DFT results

1. bare (100) face of TiN, Zr atom (in C9H24N3Zr; bonded to 3 N, and to N of the surface) of the adsorbed product of the step Zr(NEtMe)4 → Zr(NEtMe)3* + NEtMe*, 0.86 nm⁻² coverage: PBEsol ΔSCF on r2SCAN+rVV10 geometries (remark: its lab check passed, but had no case like this; its calibration, in a metal, may not carry over; the product may have lower forms; less sure for a transition metal in a compound) Zr 3d5/2 binding energy (referenced to the Fermi level, calibrated to one measured line) 179.97 eV
2. a-InGaZnO4 functionalized with OH at 6.9 groups/nm², Zr atom (in C7H11NZr; bonded to N and 5 C, and to 3 O of the surface) of the adsorbed product of the step O-H* + O-Zr(C5H5)(NMe2)2* → (O)2Zr(C5H5)(NMe2)* + HNMe2 (earlier: ZrCp(NMe2)3 binds at O-H and loses NMe2 as HNMe2), 0.86 nm⁻² coverage: PBEsol ΔSCF on r2SCAN+rVV10 geometries (remark: its lab check passed, but had no case like this; one small patch, and a learned potential made the glass; the surface is metastable, as it has a lower form; its calibration, in a metal, may not carry over; the product may have lower forms; less sure for a transition metal in a compound) EB(Zr 3d5/2) (adsorbate-free surface E_vac = 0, calibrated to one experimental line) 185.90 eV
3. clean monoclinic ZrO2(-111) surface, surface Zr atom (bonded to 6 O, and to F of the adsorbate; 1.4 Å below the adsorbate-free surface's top heavy atom; one of 2 alike) beside intact adsorbed SiF4, 0.75 nm⁻² coverage: r2SCAN ΔSCF on r2SCAN+rVV10 geometries (remark: its lab check passed, but had no case like this; its calibration, in a metal, may not carry over; at best metastable, as a reacted form is lower; less sure for a transition metal in a compound) EB(Zr 3d5/2) (adsorbate-free surface E_vac = 0, calibrated to one experimental line) 186.91 eV
4. fluorinated monoclinic HfO2(001) surface with 7.6 bridging F atoms per nm², Zr atom (bonded to 4 Cl, and to O and F of the surface) of intact adsorbed ZrCl4, 0.95 nm⁻² coverage: HSE06 ΔSCF on r2SCAN+rVV10 geometries (remark: its lab check passed, but had no case like this; one of several forms of this termination; the surface is metastable, as it has a lower form; its calibration, in a metal, may not carry over; less sure for a transition metal in a compound) EB(Zr 3d5/2) (adsorbate-free surface E_vac = 0, calibrated to one experimental line) 188.29 eV
5. α-cristobalite SiO2(101) with 4.9 single silanols per nm², Zr atom (bonded to 4 O, and to O of the surface) of intact adsorbed Zr(OiPr)4, coverage 0.61 per nm²: HSE06 ΔSCF on r2SCAN+rVV10 geometries (remark: its lab check passed, but had no case like this; its calibration, in a metal, may not carry over; at best metastable, as a reacted form is lower; less sure for a transition metal in a compound) EB(Zr 3d5/2) (adsorbate-free surface E_vac = 0, calibrated to one experimental line) 186.64 eV